N12 gives tetragonal NaRbK2OI2 in #107 a mean electron mass of 0.35 m_e.

DFT-LDA predicts that tetragonal BaCaRh2Ge2 in #99 has an energy of formation of -0.7 eV/atom.

r2SCAN meta-GGA predicts that cubic InAl3Sb4 in #215 (at 2 GPa) has a computed band gap of 1.2 eV.

MACE-MPA-0 (machine-learned potential) gives Sr2PtZnN in P4/mmm a lowest optical phonon at the zone centre (negative if imaginary) of 24.02 cm⁻¹.

HSE06 hybrid DFT gives triclinic Ba2TeSe2S in #1 (remark: doubtful: the k-mesh, or the interpolation on it, may be too coarse) a computed band gap of 0.5 eV.

PET-OMAD-S (machine-learned potential) predicts that orthorhombic YMoN3 in #63 has a lowest optical phonon at the zone centre (negative if imaginary) of 89.15 cm⁻¹, a mean lattice thermal conductivity at 300 K of 13.86 W/(m K) and a mean lattice thermal conductivity at 300 K with a single isotope of each element of 14.07 W/(m K).

MACE-MPA-0 (machine-learned potential) gives CsKO in R3m (remark: doubtful: it relaxed to a cell whose proportions differ from the given one's by over 8%) a lowest optical phonon at the zone centre (negative if imaginary) of 74.60 cm⁻¹.

GW (G₀W₀@HSE06) predicts that tetragonal Ga3BP4 in #115 (+1.5% biaxial strain in the (001) plane) has a computed smallest direct gap of 1.669 eV.

HSE06 hybrid DFT gives MgTeO4 in I-4 (on the lattice of MgSeO4) a lowest optical phonon at the zone centre (negative if imaginary) of 117.1 cm⁻¹.

DFT (PBEsol) predicts that cubic Pt7Ag in #225 has a volume of 15 Å³/atom.

r2SCAN meta-GGA gives hexagonal ruthenium monoboride in #194 a resistivity from phonons at 300 K (in the basal plane) of 6.610 μΩ cm, a resistivity from phonons at 300 K (along c) of 36.91 μΩ cm, an electron-phonon coupling constant λ of 0.269 and an electrons' mean free path at 300 K of 12.74 nm.

DFT-LDA gives InGaAsSb in Pmm2 a lowest optical phonon at the zone centre (negative if imaginary) of 33.43 cm⁻¹.